{"formula": "Mn₃P₂", "sg": "No. 12", "case": "neutral missing manganese atom (v_Mn) (11-fold site), 30-atom cell, P-rich", "xc": "PBE", "formation enthalpy [eV]": 0.3}
{"formula": "Sc2TaNbO8", "sg": "P1", "xc": "PBEsol", "average nearest-neighbor distance around Nb (CN = 7) [Å]": 2.060}
{"formula": "Cd3Zn3S5Te", "sg": "P3m1", "case": "Cu substituting for Zn (site 1 of 3), 1 in 9", "xc": "PET-OMat-S (machine-learned potential)", "energy of substitution [eV]": 1.5}
{"formula": "GaAlIn₂P₂As₂", "sg": "No. 6", "xc": "GFN1-xTB (tight binding)", "cell volume per atom [Å³ per atom]": 24}
{"formula": "Ga₄Te₂SeS", "sg": "No. 8", "xc": "MACE-MPA-0+D3(BJ) (machine-learned potential)", "cell volume per atom [Å³ per atom]": 26}
{"formula": "Zn₂CdTe₃", "sg": "No. 186", "case": "copper atom occupying a zinc lattice site (Cu_Zn) (site 1 of 2), 1 in 12", "xc": "SevenNet-l3i5 (machine-learned potential)", "energy of substitution [eV]": 1.0}
{"formula": "B20 NiSi", "case": "(001) face, 11.3 Å film", "xc": "PW91", "remark": "doubtful: it includes the strain energy of another functional's geometry", "γ_surf [J m⁻²]": 0.9}
{"formula": "BAs", "sg": "No. 194", "case": "two-dimensional crystal, 4 layers", "xc": "LDA (VWN)", "remark": "doubtful: the gap is so narrow that the bands may be crossed or inverted", "theoretical lowest direct bandgap [eV]": 0.031, "measured": "bulk BAs (F-43m): smallest direct gap 4.12 eV (298 K, ellipsometry)"}